H_i in the interfacial region of Al<sub>2</sub>O<sub>3</sub> on Si(001), 3.7 Å into the Si from interface 1, the upper (001) face of Si against Al2O3, bonded to 2 Si at charge +1, bonded to 1 Si at charge -1
functional: HSE06 hybrid DFT
remark: one site in one model; this method missed its lab check
29Si isotropic hyperfine interaction at the main spin-bearing atom, charge state 0: -157.0 MHz

V_Si near the HfSiO<sub>4</sub>/Si(001) interface, 1.8 Å into the Si from interface 1, the upper (001) face of Si against HfSiO4, at a site bonded to 4 Si
functional: HSE06 hybrid DFT
remark: one site in one model; the defect moves or rebonds away from this site; its rebonding leaves an atom further out short of a bond; this method missed its lab check
29Si isotropic hyperfine interaction at the main spin-bearing atom, charge state -1: -230.9 MHz

C-site vacancy in the interface region of Al<sub>2</sub>O<sub>3</sub> on a 4H-SiC(0001) substrate, 4.0 Å into the 4H-SiC from interface 1, the Si face, (0001), of 4H-SiC against Al2O3, at a site bonded to 4 Si
functional: HSE06 hybrid DFT
remark: one site in one model; this method missed its lab check
29Si isotropic hyperfine interaction at the main spin-bearing atom, charge state +1: -202.9 MHz

an N vacancy near the interface of Si2N2O on Si(001), 3.3 Å into the amorphous Si2N2O from interface 1, at a site bonded to 3 Si
functional: HSE06 hybrid DFT
remark: one site in one model; this method missed its lab check
29Si isotropic hyperfine interaction at the main spin-bearing atom, charge state 0: -1052.8 MHz